{"compound": "Cu2O3", "space_group": "Fdd2", "method": "r2SCAN+rVV10", "net spin moment [μB/atom]": 0.0}
{"compound": "lanthanum palladium antimonide LaPdSb", "space_group": "F-43m", "method": "DFT (r2SCAN)", "net spin moment [μB/atom]": 0.0}
{"compound": "Mg-Cu-Al compound MgCuAl4", "space_group": "Cmcm", "method": "DFT (r2SCAN)", "net spin moment [μB/atom]": 0.0}
{"compound": "copper zinc oxide Cu2Zn3O4", "space_group": "P-3m1", "method": "DFT (r2SCAN)", "net spin moment [μB/atom]": 0.0}
{"compound": "copper cobalt scandium oxide Cu2CoScO5", "space_group": "P2_1", "method": "r2SCAN+U", "net spin moment [μB/atom]": 0.0}
{"compound": "Zr4MnRuO", "space_group": "F-43m", "method": "DFT (r2SCAN)", "net spin moment [μB/atom]": 0.0}
{"compound": "BaLaFeMoO6", "space_group": "Amm2", "method": "r2SCAN+U", "net spin moment [μB/atom]": 0.0}
{"compound": "magnesium manganese germanide MgMn4Ge3", "space_group": "Ama2", "method": "DFT (r2SCAN)", "net spin moment [μB/atom]": 0.0}
{"compound": "titanium chromium manganese carbide TiCrMnC", "space_group": "P4/mmm", "method": "DFT (PBEsol)", "net spin moment [μB/atom]": 0.2}
{"compound": "Co-Ni-Pt compound Co7NiPt2", "space_group": "P4/mmm", "method": "DFT (r2SCAN)", "net spin moment [μB/atom]": 1.5}
{"compound": "calcium copper tin sulfide CaCuSnS2", "space_group": "P4/nmm", "method": "DFT (r2SCAN)", "net spin moment [μB/atom]": 0.0}
{"compound": "strontium cobalt iron nitride Sr4CoFeN4", "space_group": "P2_1/m", "method": "DFT (r2SCAN)", "remark": "the magnetic order is undecided", "net spin moment [μB/atom]": 0.1}
{"compound": "ZrAg3Si", "space_group": "Cmcm", "method": "DFT (r2SCAN)", "net spin moment [μB/atom]": 0.0}
{"compound": "Bi2SbSe5", "space_group": "C2/m", "method": "r2SCAN+rVV10", "net spin moment [μB/atom]": 0.0}
{"compound": "barium hafnium iridium oxide Ba2HfIrO6", "space_group": "Cmmm", "method": "DFT (r2SCAN)", "net spin moment [μB/atom]": 0.0}
{"compound": "AlSiP", "space_group": "P3m1", "method": "DFT (r2SCAN)", "net spin moment [μB/atom]": 0.0}